First-principles data

When Ti substituting for Hf (6-fold site) in Hf2Ir in Fd-3m (1 in 16) is calculated with DFT-HSE06, the electronic density of states near the Fermi level (within about 0.4 eV) is 0.634 states/eV per atom. We ran DFT-HSE06 on CaGaPt<sub>2</sub>Si in #67 and found that its electronic density of states near the Fermi level (within about 0.4 eV) is 0.443 states/eV per atom. We ran BLYP on rocksalt HfN and found that its electronic density of states near the Fermi level (within about 0.4 eV) is 0.291 states/eV per atom. We ran DFT-PBEsol on a neutral W-site vacancy (VW) (next to 4 Nb, 2 Ta and 2 W) in Nb<sub>2</sub>TaW<sub>5</sub> in #139 (32 atoms per supercell) and found that its electronic density of states near the Fermi level (within about 0.4 eV) is 0.625 states/eV per atom. When Co<sub>2</sub>Fe<sub>3</sub>Ge<sub>3</sub>Ni in #38 is calculated with AM05, the electronic density of states near the Fermi level (within about 0.4 eV) is 0.995 states/eV per atom, the degree of spin polarisation around E<sub>F</sub> is -68.31 % and the largest single-site spin moment (m<sub>max</sub>) is 2.411 μB. We ran DFT (LDA) on a Hf atom occupying an Y lattice site (HfY) (site 2 of 2) in Ga<sub>4</sub>Y<sub>3</sub>Zn<sub>2</sub> in #12 (1 of 9 replaced) and found that its electronic density of states near the Fermi level (within about 0.4 eV) is 0.477 states/eV per atom. We ran TM on a neutral Te-site vacancy (VTe) (site 3 of 7) in Nb<sub>3</sub>SeTe<sub>7</sub>W in #8 (36 atoms per supercell) and found that its electronic density of states near the Fermi level (within about 0.4 eV) is 0.764 states/eV per atom. We ran sX-LDA on Al<sub>8</sub>Mo<sub>2</sub>Ti in #8 and found that its electronic density of states near the Fermi level (within about 0.4 eV) is 0.360 states/eV per atom.